First-principles data

Calculations on Ti_Nb (next to 6 N) in Nb₃CN₂ [P6̄m2] (1-in-12 replacement) with WC yield a density of states within about 0.4 eV of the Fermi level of 0.457 states/eV per atom. Calculations on Li_Ag in AgCuIn₄ [I422] (1-in-4 replacement) with DFT-PBEsol yield a density of states within about 0.4 eV of the Fermi level of 0.373 states/eV per atom. Calculations on Ge₂SiC [P4̄m2] with DFT (LDA) yield a density of states within about 0.4 eV of the Fermi level of 0.061 states/eV per atom. Calculations on Al₂In₂Sb₃N [Cmm2] with DFT-PBEsol (remark: doubtful) yield a density of states within about 0.4 eV of the Fermi level of 0.246 states/eV per atom. With DFT (LDA), we obtain for V substituting for Hf (next to 2 C and 1 N) in Hf2Ti2CN [Pm] (25% V) a density of states within about 0.4 eV of the Fermi level of 0.555 states/eV per atom. With DFT-r2SCAN, we obtain for a neutral Al vacancy (site 4 of 8) in Ti3MoAl8 [Imm2] (24-atom cell) a density of states within about 0.4 eV of the Fermi level of 0.532 states/eV per atom. With DFT-PBE, we obtain for ordered PtGe₀.₅Si₀.₅ [Pmc2₁] ((001) biaxial strain ε_∥ = +1%, ordered-cell indexing) a density of states within about 0.4 eV of the Fermi level of 0.260 states/eV per atom. Calculations on Si₇C [P4̄3m] with DFT-PBEsol yield a density of states within about 0.4 eV of the Fermi level of 0.102 states/eV per atom, a shear modulus (Hill average) of 69.73 GPa, a Young's modulus (Hill average) of 172.8 GPa, an energy of mixing from Si and C in the Fd-3m structure of 172.0 meV/atom, a Poisson's ratio (Hill average) of 0.239 and a Vickers hardness (empirical estimate) of 10.53 GPa.